Calculated properties

Heusler Pd2MnSn by DFT (r2SCAN) → shear modulus 35 GPa, Young's modulus E 98 GPa
MgCdGe2As4 (I-4) by r2SCAN+rVV10 → D_calc 4.90 g/cm^3, decomposition energy (negative if stable) 6 meV/atom, E_coh 3.18 eV per atom
ZrNiGa (P-62m) by DFT (r2SCAN) → D_calc 7.82 g/cm^3, decomposition energy (negative if stable) -45 meV/atom, E_coh 5.09 eV per atom, D(E_F) 0.29 per eV per atom
icosahedral boron arsenide (B6As) by the RPA on formation and cohesion (on r2SCAN's orbitals) (remark: from grey As) → ΔE_f^RPA -0.22 eV per atom
KPrSiS4 (P2_1) by DFT (r2SCAN) → volume 26.0 Å3/atom
V5Si3N (P63/mcm), temperature: 300 by DFT (r2SCAN) → 4-phonon to total scattering rate ratio for heat-carrying modes (phonon BTE, r2SCAN, 300 K) 4.0 %, phonon mean free path at 50% cumulative lattice thermal conductivity at 300 K (BTE, r2SCAN) 56.7 nm
Mg2GeSiN4 (Pc) by hybrid DFT (HSE06) → ΔH_f -0.94 eV per atom
Ba3PbF8 (I4/mmm) by DFT (r2SCAN) → optical dielectric constant calculated with r2SCAN 2.47